Relaxed structures from a DFT study of a neutral Se atom on P's site in H-covered GaP(001)-2×2

They can include metastable forms and reference structures, such as a clean host or a free molecule. Learned potentials proposed many of the starting structures, and made any amorphous part.

A slab (Ga56H16P63Se, net moment 1 μB), relaxed in r2SCAN+rVV10 with the first 28 atoms held:
136
Lattice="10.8736 0 0 0 10.8736 0 0 0 32.5" pbc="T T F"
H 0.59 0.59 6
H 6.027 0.59 6
H 2.128 2.128 6
H 7.565 2.128 6
H 4.846 4.846 6
H 10.283 4.846 6
H 0.59 6.027 6
H 6.027 6.027 6
H 2.128 7.565 6
H 7.565 7.565 6
H 4.846 10.283 6
H 10.283 10.283 6
P 1.359 1.359 6.929
P 6.796 1.359 6.929
P 4.078 4.078 6.929
P 9.514 4.078 6.929
P 1.359 6.796 6.929
P 6.796 6.796 6.929
P 4.078 9.514 6.929
P 9.514 9.514 6.929
Ga 2.718 0 8.288
Ga 8.155 0 8.288
Ga 0 2.718 8.288
Ga 5.437 2.718 8.288
Ga 2.718 5.437 8.288
Ga 8.155 5.437 8.288
Ga 0 8.155 8.288
Ga 5.437 8.155 8.288
P 4.071 1.391 9.646
P 9.505 1.394 9.646
P 1.391 4.071 9.646
P 6.83 4.068 9.646
P 4.068 6.831 9.646
P 9.508 6.827 9.646
P 1.394 9.505 9.646
P 6.827 9.508 9.646
Ga 0.028 0.027 10.975
Ga 5.464 0.027 10.986
Ga 2.776 2.776 11.028
Ga 8.213 2.776 11.038
Ga 0.028 5.464 10.986
Ga 5.464 5.464 10.975
Ga 2.775 8.213 11.038
Ga 8.212 8.212 11.028
P 1.393 1.393 12.339
P 6.829 6.829 12.341
P 6.83 1.392 12.357
P 4.129 4.129 12.376
P 9.566 4.128 12.391
P 1.392 6.83 12.357
P 4.128 9.565 12.391
P 9.565 9.565 12.374
Ga 8.197 0.04 13.725
Ga 2.747 0.054 13.725
Ga 0.054 2.746 13.725
Ga 5.478 2.759 13.725
Ga 2.759 5.479 13.725
Ga 8.184 5.489 13.724
Ga 0.04 8.196 13.725
Ga 5.488 8.184 13.725
P 4.106 1.414 15.084
P 9.565 1.391 15.085
P 1.413 4.106 15.083
P 6.832 4.123 15.084
P 4.122 6.833 15.086
P 9.542 6.85 15.084
P 6.849 9.542 15.083
P 1.391 9.564 15.082
Ga 5.476 0.038 16.409
Ga 8.202 2.758 16.42
Ga 0.04 5.476 16.409
Ga 2.756 8.204 16.422
Ga 0.04 0.038 16.471
Ga 2.763 2.764 16.476
Ga 5.477 5.475 16.461
Ga 8.196 8.197 16.476
P 1.402 1.401 17.842
P 6.837 1.394 17.759
P 4.124 4.124 17.843
P 9.562 4.119 17.764
P 1.393 6.838 17.76
P 6.832 6.832 17.838
P 4.118 9.563 17.765
P 9.556 9.554 17.846
Ga 2.796 0.026 19.169
Ga 8.164 0.065 19.164
Ga 5.513 2.73 19.156
Ga 0.02 2.79 19.165
Ga 8.224 5.445 19.156
Ga 2.737 5.52 19.156
Ga 0.058 8.158 19.169
Ga 5.437 8.217 19.156
P 4.173 1.377 20.531
P 9.503 1.453 20.516
P 6.889 4.067 20.52
P 1.376 4.171 20.512
P 9.579 6.784 20.532
P 4.065 6.891 20.535
P 1.452 9.504 20.506
P 6.785 9.58 20.512
Ga 0.045 0.037 21.713
Ga 5.483 5.473 21.736
Ga 2.79 2.805 21.776
Ga 8.152 8.167 21.776
Ga 5.484 0.027 21.985
Ga 8.196 2.761 22.02
Ga 0.055 5.471 21.985
Ga 2.743 8.213 22.029
P 1.408 1.405 23.002
P 9.551 9.548 23.003
P 4.152 4.174 23.109
P 6.782 6.804 23.109
P 6.851 1.355 23.421
P 9.601 4.105 23.422
P 1.367 6.836 23.423
P 4.121 9.589 23.424
Ga 2.699 0.26 24.574
Ga 0.132 2.543 24.586
Ga 5.298 2.748 24.563
Ga 8.208 5.658 24.563
Ga 10.696 8.257 24.574
Ga 8.413 10.824 24.586
Ga 2.948 5.5 24.652
Ga 5.456 8.008 24.652
P 2.054 3.497 25.714
P 7.459 8.902 25.714
P 0.775 10.182 25.695
P 10.077 0.879 25.999
P 3.614 1.916 26.004
Se 6.692 4.264 26.04
P 9.04 7.342 26.004
P 4.087 6.869 26.144
H 7.716 3.24 26.316
H 1.11 9.847 27.027
H 1.705 3.783 27.054
H 7.173 9.25 27.054

A slab (Ga56H16P63Se, net moment 1 μB), relaxed in r2SCAN+rVV10 with the first 28 atoms held:
136
Lattice="10.8736 0 0 0 10.8736 0 0 0 32.5" pbc="T T F"
H 0.59 0.59 6
H 6.027 0.59 6
H 2.128 2.128 6
H 7.565 2.128 6
H 4.846 4.846 6
H 10.283 4.846 6
H 0.59 6.027 6
H 6.027 6.027 6
H 2.128 7.565 6
H 7.565 7.565 6
H 4.846 10.283 6
H 10.283 10.283 6
P 1.359 1.359 6.929
P 6.796 1.359 6.929
P 4.078 4.078 6.929
P 9.514 4.078 6.929
P 1.359 6.796 6.929
P 6.796 6.796 6.929
P 4.078 9.514 6.929
P 9.514 9.514 6.929
Ga 2.718 0 8.288
Ga 8.155 0 8.288
Ga 0 2.718 8.288
Ga 5.437 2.718 8.288
Ga 2.718 5.437 8.288
Ga 8.155 5.437 8.288
Ga 0 8.155 8.288
Ga 5.437 8.155 8.288
P 4.071 1.391 9.646
P 9.505 1.394 9.646
P 1.391 4.071 9.646
P 6.831 4.068 9.646
P 4.068 6.831 9.646
P 9.508 6.827 9.646
P 1.394 9.505 9.646
P 6.827 9.508 9.646
Ga 0.028 0.027 10.975
Ga 5.465 0.027 10.986
Ga 2.776 2.776 11.028
Ga 8.213 2.776 11.039
Ga 0.028 5.464 10.986
Ga 5.464 5.464 10.975
Ga 2.775 8.213 11.039
Ga 8.212 8.212 11.028
P 1.393 1.393 12.339
P 6.829 6.829 12.34
P 6.83 1.392 12.357
P 4.128 4.128 12.375
P 9.566 4.128 12.392
P 1.393 6.83 12.357
P 4.128 9.565 12.391
P 9.565 9.565 12.373
Ga 8.197 0.04 13.725
Ga 2.747 0.055 13.725
Ga 0.054 2.746 13.725
Ga 5.478 2.759 13.725
Ga 2.76 5.478 13.725
Ga 8.184 5.49 13.725
Ga 0.039 8.196 13.725
Ga 5.489 8.183 13.725
P 4.105 1.414 15.085
P 9.565 1.391 15.084
P 1.414 4.105 15.083
P 6.831 4.124 15.083
P 4.125 6.831 15.085
P 9.541 6.85 15.085
P 6.85 9.542 15.083
P 1.391 9.565 15.082
Ga 5.477 0.039 16.409
Ga 8.201 2.759 16.417
Ga 0.04 5.475 16.409
Ga 2.758 8.202 16.417
Ga 0.04 0.038 16.472
Ga 2.762 2.764 16.478
Ga 5.477 5.475 16.465
Ga 8.196 8.198 16.478
P 1.4 1.4 17.844
P 6.838 1.397 17.757
P 4.124 4.123 17.846
P 9.56 4.118 17.761
P 1.396 6.838 17.756
P 6.833 6.832 17.842
P 4.118 9.56 17.761
P 9.556 9.556 17.849
Ga 2.797 0.02 19.164
Ga 8.165 0.072 19.165
Ga 5.515 2.728 19.159
Ga 0.013 2.79 19.165
Ga 8.226 5.443 19.159
Ga 2.734 5.519 19.157
Ga 0.064 8.158 19.164
Ga 5.439 8.221 19.157
P 4.174 1.365 20.527
P 9.499 1.457 20.525
P 6.89 4.066 20.523
P 1.367 4.171 20.511
P 9.591 6.782 20.527
P 4.065 6.891 20.534
P 1.452 9.504 20.508
P 6.785 9.589 20.511
Ga 0.045 0.037 21.718
Ga 5.482 5.474 21.737
Ga 2.78 2.791 21.753
Ga 8.166 8.177 21.753
Ga 5.49 0.033 21.996
Ga 8.192 2.765 22.036
Ga 0.049 5.466 21.996
Ga 2.745 8.211 22.024
P 1.407 1.405 23.006
P 9.552 9.549 23.007
P 4.155 4.133 23.078
P 6.824 6.801 23.078
P 6.838 1.369 23.441
P 9.587 4.118 23.441
P 1.367 6.845 23.433
P 4.111 9.589 23.433
Ga 2.693 0.268 24.59
Ga 0.111 2.541 24.581
Ga 5.313 2.792 24.632
Ga 2.9 5.422 24.578
Ga 8.163 5.643 24.631
Ga 5.535 8.056 24.578
Ga 10.688 8.263 24.59
Ga 8.415 10.845 24.581
P 2.037 3.483 25.722
P 7.473 8.919 25.722
P 0.771 10.185 25.699
P 6.506 4.451 25.8
P 10.074 0.882 26.006
P 3.603 1.915 26.025
P 9.041 7.353 26.025
Se 4.324 6.632 26.102
H 7.008 3.949 27.026
H 1.105 9.852 27.032
H 1.695 3.819 27.052
H 7.137 9.261 27.052

A slab (Ga56H16P63Se, net moment 1 μB), relaxed in r2SCAN+rVV10 with the first 28 atoms held:
136
Lattice="10.8736 0 0 0 10.8736 0 0 0 32.5" pbc="T T F"
H 0.59 0.59 6
H 6.027 0.59 6
H 2.128 2.128 6
H 7.565 2.128 6
H 4.846 4.846 6
H 10.283 4.846 6
H 0.59 6.027 6
H 6.027 6.027 6
H 2.128 7.565 6
H 7.565 7.565 6
H 4.846 10.283 6
H 10.283 10.283 6
P 1.359 1.359 6.929
P 6.796 1.359 6.929
P 4.078 4.078 6.929
P 9.514 4.078 6.929
P 1.359 6.796 6.929
P 6.796 6.796 6.929
P 4.078 9.514 6.929
P 9.514 9.514 6.929
Ga 2.718 0 8.288
Ga 8.155 0 8.288
Ga 0 2.718 8.288
Ga 5.437 2.718 8.288
Ga 2.718 5.437 8.288
Ga 8.155 5.437 8.288
Ga 0 8.155 8.288
Ga 5.437 8.155 8.288
P 4.071 1.39 9.646
P 9.505 1.394 9.646
P 1.39 4.071 9.646
P 6.831 4.068 9.646
P 4.068 6.831 9.646
P 9.508 6.827 9.646
P 1.394 9.505 9.646
P 6.827 9.508 9.646
Ga 0.028 0.028 10.975
Ga 5.465 0.027 10.986
Ga 2.776 2.776 11.027
Ga 8.212 2.776 11.039
Ga 0.028 5.464 10.987
Ga 5.464 5.464 10.975
Ga 2.776 8.213 11.039
Ga 8.212 8.212 11.027
P 1.393 1.393 12.339
P 6.829 6.83 12.34
P 6.83 1.392 12.357
P 4.128 4.128 12.374
P 9.565 4.128 12.392
P 1.393 6.83 12.358
P 4.128 9.566 12.392
P 9.565 9.565 12.373
Ga 8.197 0.04 13.725
Ga 2.746 0.055 13.725
Ga 0.054 2.746 13.725
Ga 5.477 2.758 13.723
Ga 2.76 5.478 13.724
Ga 8.184 5.491 13.725
Ga 0.039 8.196 13.725
Ga 5.49 8.184 13.725
P 4.105 1.414 15.085
P 9.565 1.39 15.085
P 1.413 4.106 15.083
P 6.83 4.124 15.081
P 4.126 6.83 15.084
P 9.541 6.852 15.086
P 6.851 9.542 15.085
P 1.39 9.565 15.083
Ga 5.478 0.04 16.408
Ga 8.2 2.761 16.414
Ga 0.04 5.477 16.408
Ga 2.759 8.2 16.414
Ga 0.039 0.037 16.474
Ga 2.76 2.762 16.478
Ga 5.479 5.475 16.465
Ga 8.198 8.199 16.482
P 1.399 1.4 17.847
P 6.838 1.401 17.755
P 4.119 4.126 17.846
P 9.56 4.118 17.76
P 1.395 6.841 17.756
P 6.836 6.828 17.844
P 4.12 9.556 17.757
P 9.556 9.557 17.855
Ga 2.795 0.01 19.16
Ga 8.164 0.078 19.167
Ga 5.512 2.734 19.152
Ga 0.006 2.787 19.166
Ga 8.238 5.446 19.164
Ga 2.727 5.52 19.157
Ga 0.067 8.159 19.172
Ga 5.444 8.222 19.155
P 4.188 1.351 20.516
P 9.496 1.462 20.533
P 6.896 4.058 20.522
P 1.344 4.189 20.519
P 9.603 6.78 20.538
P 4.046 6.904 20.533
P 1.455 9.505 20.516
P 6.785 9.594 20.504
Ga 0.041 0.037 21.723
Ga 2.713 2.719 21.677
Ga 5.545 5.549 21.679
Ga 8.178 8.192 21.745
Ga 5.5 0.028 22.012
Ga 8.189 2.765 22.06
Ga 0.03 5.465 22.051
Ga 2.745 8.225 22.053
P 1.389 1.409 23.028
P 9.566 9.543 23.012
Se 4.182 4.089 23.095
P 6.823 6.853 23.074
P 4.119 9.595 23.448
P 6.848 1.362 23.452
P 9.538 4.131 23.492
P 1.387 6.836 23.465
Ga 2.695 0.266 24.597
Ga 0.098 2.561 24.606
Ga 5.493 8.031 24.633
Ga 10.69 8.253 24.607
Ga 8.429 10.841 24.583
Ga 8.082 5.661 24.672
Ga 2.935 5.538 24.755
Ga 5.475 2.706 24.935
P 2.032 3.509 25.726
P 7.465 8.938 25.714
P 0.776 10.181 25.701
P 6.148 4.791 25.797
P 10.08 0.882 26.014
P 9.027 7.362 26.031
P 3.556 1.903 26.068
P 4.477 6.58 26.134
H 7.147 9.296 27.045
H 1.124 9.856 27.032
H 1.671 3.839 27.053
H 6.502 4.529 27.14

A slab (Ga56H16P63Se, net moment 1 μB), relaxed in r2SCAN+rVV10 with the first 28 atoms held:
136
Lattice="10.8736 0 0 0 10.8736 0 0 0 32.5" pbc="T T F"
H 0.59 0.59 6
H 6.027 0.59 6
H 2.128 2.128 6
H 7.565 2.128 6
H 4.846 4.846 6
H 10.283 4.846 6
H 0.59 6.027 6
H 6.027 6.027 6
H 2.128 7.565 6
H 7.565 7.565 6
H 4.846 10.283 6
H 10.283 10.283 6
P 1.359 1.359 6.929
P 6.796 1.359 6.929
P 4.078 4.078 6.929
P 9.514 4.078 6.929
P 1.359 6.796 6.929
P 6.796 6.796 6.929
P 4.078 9.514 6.929
P 9.514 9.514 6.929
Ga 2.718 0 8.288
Ga 8.155 0 8.288
Ga 0 2.718 8.288
Ga 5.437 2.718 8.288
Ga 2.718 5.437 8.288
Ga 8.155 5.437 8.288
Ga 0 8.155 8.288
Ga 5.437 8.155 8.288
P 4.071 1.39 9.646
P 9.505 1.394 9.646
P 1.39 4.071 9.646
P 6.831 4.068 9.646
P 4.068 6.831 9.646
P 9.508 6.827 9.646
P 1.394 9.505 9.646
P 6.827 9.508 9.646
Ga 0.028 0.027 10.974
Ga 5.464 0.027 10.987
Ga 2.776 2.776 11.027
Ga 8.212 2.776 11.039
Ga 0.027 5.464 10.987
Ga 5.464 5.464 10.974
Ga 2.776 8.213 11.039
Ga 8.212 8.212 11.027
P 1.393 1.393 12.339
P 6.829 6.83 12.339
P 6.83 1.392 12.357
P 4.128 4.128 12.374
P 9.564 4.128 12.393
P 1.393 6.83 12.358
P 4.128 9.565 12.393
P 9.565 9.565 12.373
Ga 8.198 0.04 13.725
Ga 2.746 0.055 13.725
Ga 0.053 2.745 13.725
Ga 5.478 2.759 13.724
Ga 2.76 5.477 13.724
Ga 8.182 5.491 13.725
Ga 0.039 8.197 13.725
Ga 5.491 8.183 13.725
P 4.105 1.414 15.085
P 9.565 1.39 15.085
P 1.413 4.105 15.082
P 6.829 4.126 15.083
P 4.127 6.829 15.084
P 9.54 6.852 15.085
P 6.852 9.541 15.083
P 1.39 9.565 15.084
Ga 5.479 0.039 16.407
Ga 8.2 2.761 16.414
Ga 0.038 5.476 16.406
Ga 2.761 8.2 16.412
Ga 0.039 0.038 16.476
Ga 2.76 2.763 16.477
Ga 5.477 5.475 16.47
Ga 8.198 8.2 16.482
P 1.402 1.4 17.846
P 6.837 1.4 17.753
P 4.115 4.125 17.85
P 9.561 4.116 17.759
P 1.395 6.84 17.751
P 6.837 6.832 17.846
P 4.122 9.555 17.756
P 9.555 9.558 17.856
Ga 2.799 0.009 19.159
Ga 8.163 0.081 19.169
Ga 5.507 2.727 19.153
Ga 0.008 2.786 19.166
Ga 8.235 5.443 19.16
Ga 2.721 5.521 19.158
Ga 0.072 8.159 19.168
Ga 5.445 8.226 19.16
P 4.184 1.345 20.523
P 9.5 1.462 20.532
P 6.888 4.06 20.513
P 1.344 4.186 20.524
P 9.609 6.776 20.53
P 4.043 6.905 20.53
P 1.458 9.506 20.514
P 6.779 9.607 20.513
Ga 0.049 0.04 21.723
Ga 2.725 2.732 21.688
Ga 5.508 5.519 21.679
Ga 8.19 8.2 21.721
Ga 5.502 0.045 22.038
Ga 8.17 2.756 22.044
Ga 0.032 5.465 22.05
Ga 2.748 8.226 22.051
P 1.391 1.414 23.032
P 6.82 6.853 23.025
P 9.579 9.531 23.004
Se 4.239 4.012 23.113
P 6.846 1.385 23.476
P 9.519 4.126 23.474
P 1.407 6.827 23.465
P 4.112 9.592 23.47
Ga 2.689 0.282 24.619
Ga 0.072 2.557 24.598
Ga 8.083 5.69 24.613
Ga 5.528 8.019 24.597
Ga 10.699 8.246 24.602
Ga 8.425 10.841 24.554
Ga 2.956 5.44 24.666
Ga 5.61 2.507 25.314
P 1.978 3.516 25.721
P 7.475 8.933 25.699
P 0.763 10.179 25.699
P 6.171 4.815 25.827
P 10.062 0.871 26.005
P 4.59 6.414 26.039
P 9.027 7.348 26.012
P 3.468 1.902 26.154
H 1.605 3.922 27.023
H 7.147 9.284 27.029
H 1.104 9.857 27.033
H 6.596 4.729 27.172

A slab (Ga56H16P63Se, net moment 1 μB), relaxed in r2SCAN+rVV10 with the first 28 atoms held:
136
Lattice="10.8736 0 0 0 10.8736 0 0 0 32.5" pbc="T T F"
H 0.59 0.59 6
H 6.027 0.59 6
H 2.128 2.128 6
H 7.565 2.128 6
H 4.846 4.846 6
H 10.283 4.846 6
H 0.59 6.027 6
H 6.027 6.027 6
H 2.128 7.565 6
H 7.565 7.565 6
H 4.846 10.283 6
H 10.283 10.283 6
P 1.359 1.359 6.929
P 6.796 1.359 6.929
P 4.078 4.078 6.929
P 9.514 4.078 6.929
P 1.359 6.796 6.929
P 6.796 6.796 6.929
P 4.078 9.514 6.929
P 9.514 9.514 6.929
Ga 2.718 0 8.288
Ga 8.155 0 8.288
Ga 0 2.718 8.288
Ga 5.437 2.718 8.288
Ga 2.718 5.437 8.288
Ga 8.155 5.437 8.288
Ga 0 8.155 8.288
Ga 5.437 8.155 8.288
P 4.071 1.391 9.646
P 9.505 1.394 9.646
P 1.39 4.071 9.646
P 6.83 4.068 9.646
P 4.068 6.831 9.646
P 9.508 6.827 9.646
P 1.394 9.505 9.646
P 6.827 9.508 9.646
Ga 0.028 0.027 10.976
Ga 5.464 0.027 10.985
Ga 2.775 2.776 11.028
Ga 8.213 2.777 11.038
Ga 0.027 5.464 10.987
Ga 5.464 5.464 10.976
Ga 2.776 8.213 11.039
Ga 8.212 8.213 11.028
P 1.393 1.393 12.341
P 6.83 6.83 12.341
P 6.83 1.393 12.352
P 4.128 4.128 12.375
P 9.565 4.128 12.393
P 1.393 6.83 12.356
P 4.128 9.565 12.393
P 9.565 9.565 12.375
Ga 8.194 0.043 13.722
Ga 2.747 0.054 13.726
Ga 0.054 2.746 13.726
Ga 5.479 2.758 13.722
Ga 2.759 5.479 13.725
Ga 8.184 5.491 13.726
Ga 0.041 8.195 13.725
Ga 5.49 8.183 13.726
P 4.108 1.414 15.084
P 9.561 1.392 15.084
P 1.413 4.107 15.085
P 6.828 4.125 15.083
P 4.125 6.829 15.087
P 9.544 6.85 15.087
P 6.85 9.545 15.083
P 1.392 9.562 15.085
Ga 5.474 0.036 16.41
Ga 8.2 2.765 16.417
Ga 0.041 5.476 16.414
Ga 2.761 8.199 16.42
Ga 0.036 0.036 16.468
Ga 2.765 2.765 16.474
Ga 5.476 5.473 16.469
Ga 8.2 8.203 16.475
P 1.399 1.4 17.832
P 6.837 1.399 17.755
P 9.557 4.121 17.768
P 1.4 6.836 17.764
P 6.837 6.838 17.835
P 4.119 9.556 17.768
P 4.117 4.124 17.855
P 9.561 9.552 17.855
Ga 2.779 0.012 19.157
Ga 8.167 0.076 19.156
Ga 5.509 2.724 19.155
Ga 0.019 2.788 19.157
Ga 2.727 5.517 19.177
Ga 8.233 5.464 19.16
Ga 0.075 8.156 19.178
Ga 5.444 8.214 19.16
P 4.15 1.361 20.516
P 9.523 1.439 20.519
P 6.878 4.086 20.503
P 1.347 4.168 20.528
P 9.609 6.783 20.548
P 4.067 6.894 20.545
P 1.454 9.505 20.531
P 6.8 9.589 20.507
Ga 0.048 0.028 21.761
Ga 2.75 2.769 21.756
Ga 5.48 5.477 21.754
Ga 8.2 8.201 21.76
Ga 8.258 2.834 21.943
Ga 5.415 10.842 21.942
Ga 0.051 5.463 22.05
Ga 2.753 8.21 22.05
P 1.404 1.397 23.048
P 6.842 6.834 23.044
P 4.107 4.132 23.054
P 9.562 9.55 23.069
Se 6.835 1.403 23.515
P 9.55 4.098 23.482
P 1.402 6.837 23.474
P 4.134 9.568 23.482
Ga 2.714 0.27 24.626
Ga 0.096 2.521 24.629
Ga 2.96 5.44 24.62
Ga 8.125 5.67 24.619
Ga 5.563 7.997 24.621
Ga 10.717 8.232 24.623
Ga 5.163 2.919 24.739
Ga 8.51 10.757 24.77
P 1.977 3.527 25.742
P 0.839 10.14 25.745
P 6.169 4.812 25.782
P 7.516 8.849 25.794
P 4.599 6.387 26.049
P 10.167 0.847 26.118
P 3.527 1.948 26.104
P 9.088 7.272 26.054
H 1.613 3.876 27.063
H 6.502 4.486 27.117
H 7.175 9.159 27.13
H 1.21 9.786 27.064

A slab (Ga56H16P63Se, net moment 1 μB), relaxed in r2SCAN+rVV10 with the first 28 atoms held:
136
Lattice="10.8736 0 0 0 10.8736 0 0 0 32.5" pbc="T T F"
H 0.59 0.59 6
H 6.027 0.59 6
H 2.128 2.128 6
H 7.565 2.128 6
H 4.846 4.846 6
H 10.283 4.846 6
H 0.59 6.027 6
H 6.027 6.027 6
H 2.128 7.565 6
H 7.565 7.565 6
H 4.846 10.283 6
H 10.283 10.283 6
P 1.359 1.359 6.929
P 6.796 1.359 6.929
P 4.078 4.078 6.929
P 9.514 4.078 6.929
P 1.359 6.796 6.929
P 6.796 6.796 6.929
P 4.078 9.514 6.929
P 9.514 9.514 6.929
Ga 2.718 0 8.288
Ga 8.155 0 8.288
Ga 0 2.718 8.288
Ga 5.437 2.718 8.288
Ga 2.718 5.437 8.288
Ga 8.155 5.437 8.288
Ga 0 8.155 8.288
Ga 5.437 8.155 8.288
P 4.071 1.39 9.646
P 9.505 1.394 9.646
P 1.391 4.071 9.646
P 6.83 4.068 9.646
P 4.068 6.83 9.646
P 9.508 6.827 9.646
P 1.394 9.505 9.646
P 6.827 9.507 9.645
Ga 0.028 0.028 10.975
Ga 5.464 0.026 10.986
Ga 2.776 2.776 11.028
Ga 8.213 2.776 11.038
Ga 0.027 5.464 10.986
Ga 5.464 5.464 10.976
Ga 2.776 8.213 11.039
Ga 8.212 8.212 11.028
P 1.393 1.393 12.34
P 6.829 6.83 12.34
P 6.832 1.391 12.354
P 4.129 4.127 12.376
P 9.564 4.128 12.392
P 1.393 6.83 12.356
P 4.128 9.565 12.392
P 9.565 9.564 12.374
Ga 8.197 0.04 13.724
Ga 2.746 0.054 13.726
Ga 0.053 2.747 13.726
Ga 5.481 2.756 13.722
Ga 2.758 5.479 13.724
Ga 8.183 5.491 13.726
Ga 0.04 8.195 13.725
Ga 5.489 8.182 13.726
P 4.109 1.413 15.084
P 9.563 1.391 15.084
P 1.412 4.108 15.084
P 6.83 4.123 15.082
P 4.124 6.83 15.086
P 9.542 6.85 15.085
P 6.851 9.542 15.082
P 1.392 9.563 15.084
Ga 5.475 0.034 16.41
Ga 8.203 2.764 16.417
Ga 0.039 5.478 16.414
Ga 2.758 8.2 16.42
Ga 0.04 0.038 16.47
Ga 2.767 2.768 16.471
Ga 5.471 5.469 16.466
Ga 8.197 8.199 16.476
P 1.41 1.401 17.831
P 6.831 1.405 17.752
P 9.563 4.117 17.769
P 1.396 6.838 17.764
P 6.834 6.825 17.833
P 4.123 9.551 17.767
P 9.557 9.555 17.85
P 4.109 4.131 17.856
Ga 8.162 0.082 19.148
Ga 2.795 0.019 19.156
Ga 5.503 2.73 19.154
Ga 0.041 2.796 19.159
Ga 8.225 5.448 19.159
Ga 2.719 5.524 19.186
Ga 0.069 8.161 19.172
Ga 5.435 8.192 19.158
P 4.153 1.377 20.526
P 9.532 1.446 20.496
P 6.861 4.084 20.515
P 9.6 6.776 20.53
P 1.461 9.511 20.511
P 6.791 9.579 20.481
P 1.359 4.173 20.551
P 4.06 6.883 20.565
Ga 0.065 0.045 21.731
Ga 8.179 8.185 21.731
Ga 2.782 2.797 21.802
Ga 5.451 5.449 21.797
Ga 8.264 2.823 21.929
Ga 5.426 10.834 21.925
Ga 0.032 5.474 22.049
Ga 2.741 8.226 22.049
P 1.373 1.438 23.04
P 6.793 6.869 23.038
P 9.596 9.514 22.991
P 4.163 4.08 23.164
Se 6.874 1.361 23.429
P 9.489 4.141 23.481
P 1.391 6.844 23.464
P 4.091 9.628 23.478
Ga 2.666 0.339 24.644
Ga 0.047 2.575 24.601
Ga 2.949 5.456 24.633
Ga 8.043 5.713 24.635
Ga 5.499 8.048 24.602
Ga 10.706 8.241 24.604
Ga 8.512 10.756 24.608
Ga 5.2 2.894 24.975
P 7.47 8.917 25.723
P 0.771 10.178 25.715
P 1.882 3.585 25.755
P 6.095 4.93 25.868
P 10.077 0.879 26.037
P 9.036 7.347 26.026
P 4.518 6.511 26.072
P 3.384 1.994 26.194
H 7.164 9.3 27.05
H 1.107 9.849 27.049
H 1.457 3.965 27.051
H 6.485 4.718 27.21

A slab (Ga56H16P63Se, net moment 1 μB), relaxed in r2SCAN+rVV10 with the first 28 atoms held:
136
Lattice="10.8736 0 0 0 10.8736 0 0 0 32.5" pbc="T T F"
H 0.59 0.59 6
H 6.027 0.59 6
H 2.128 2.128 6
H 7.565 2.128 6
H 4.846 4.846 6
H 10.283 4.846 6
H 0.59 6.027 6
H 6.027 6.027 6
H 2.128 7.565 6
H 7.565 7.565 6
H 4.846 10.283 6
H 10.283 10.283 6
P 1.359 1.359 6.929
P 6.796 1.359 6.929
P 4.078 4.078 6.929
P 9.514 4.078 6.929
P 1.359 6.796 6.929
P 6.796 6.796 6.929
P 4.078 9.514 6.929
P 9.514 9.514 6.929
Ga 2.718 0 8.288
Ga 8.155 0 8.288
Ga 0 2.718 8.288
Ga 5.437 2.718 8.288
Ga 2.718 5.437 8.288
Ga 8.155 5.437 8.288
Ga 0 8.155 8.288
Ga 5.437 8.155 8.288
P 4.072 1.39 9.646
P 9.505 1.394 9.647
P 1.391 4.071 9.647
P 6.83 4.068 9.643
P 4.068 6.831 9.647
P 9.509 6.827 9.646
P 1.394 9.504 9.645
P 6.828 9.508 9.647
Ga 0.029 0.026 10.975
Ga 5.464 0.027 10.988
Ga 2.776 2.774 11.029
Ga 8.21 2.777 11.036
Ga 0.028 5.464 10.988
Ga 5.465 5.463 10.973
Ga 2.775 8.213 11.038
Ga 8.214 8.212 11.029
P 1.394 1.39 12.341
P 6.831 6.827 12.339
P 6.83 1.395 12.356
P 4.131 4.127 12.374
P 9.563 4.127 12.391
P 1.393 6.83 12.359
P 4.127 9.564 12.393
P 9.568 9.563 12.376
Ga 8.199 0.044 13.719
Ga 2.747 0.052 13.729
Ga 0.05 2.743 13.719
Ga 5.475 2.756 13.726
Ga 2.762 5.476 13.72
Ga 8.187 5.493 13.725
Ga 0.042 8.195 13.729
Ga 5.491 8.18 13.72
P 4.105 1.412 15.091
P 9.568 1.387 15.087
P 1.412 4.102 15.072
P 6.831 4.124 15.083
P 4.129 6.826 15.083
P 9.543 6.85 15.091
P 6.852 9.543 15.072
P 1.393 9.562 15.092
Ga 5.477 0.03 16.401
Ga 8.201 2.759 16.409
Ga 0.048 5.473 16.401
Ga 2.766 8.193 16.419
Ga 0.041 0.036 16.484
Ga 2.747 2.757 16.472
Ga 5.479 5.472 16.467
Ga 8.202 8.212 16.471
P 6.851 1.38 17.749
P 4.104 4.125 17.841
P 9.574 4.104 17.754
P 1.402 6.829 17.756
P 6.83 6.852 17.836
P 4.126 9.553 17.761
P 1.403 1.394 17.861
P 9.561 9.552 17.865
Ga 5.405 2.626 19.072
Ga 8.326 5.552 19.072
Ga 8.172 0.068 19.182
Ga 0.014 2.781 19.182
Ga 2.72 5.51 19.173
Ga 0.085 8.153 19.17
Ga 5.446 8.233 19.173
Ga 2.799 10.871 19.171
P 9.525 1.43 20.549
Se 6.911 4.043 20.502
P 1.358 4.16 20.53
P 4.058 6.896 20.527
P 1.473 9.481 20.526
P 6.795 9.597 20.53
P 4.176 1.317 20.551
P 9.638 6.778 20.551
Ga 0.07 0.009 21.741
Ga 2.76 2.745 21.74
Ga 8.21 8.194 21.74
Ga 5.421 5.533 21.797
Ga 5.507 0.01 22.061
Ga 0.069 5.446 22.06
Ga 2.758 8.195 22.057
Ga 8.3 2.652 22.161
P 1.419 1.378 23.033
P 4.14 4.079 23.031
P 6.875 6.813 23.031
P 9.576 9.535 23.034
P 6.86 1.355 23.522
P 9.598 4.093 23.522
P 1.424 6.811 23.489
P 4.142 9.529 23.49
Ga 2.72 0.236 24.611
Ga 0.145 2.507 24.641
Ga 5.29 2.803 24.628
Ga 3.001 5.382 24.617
Ga 8.15 5.663 24.627
Ga 5.571 7.951 24.617
Ga 10.717 8.233 24.611
Ga 8.445 10.807 24.643
P 2.08 3.448 25.736
P 6.22 4.733 25.732
P 7.505 8.871 25.737
P 0.799 10.154 25.722
P 3.644 1.879 26.043
P 4.655 6.298 26.035
P 9.074 7.307 26.043
P 10.107 0.846 26.055
H 1.146 9.809 27.049
H 1.75 3.792 27.067
H 6.56 4.394 27.062
H 7.161 9.202 27.068
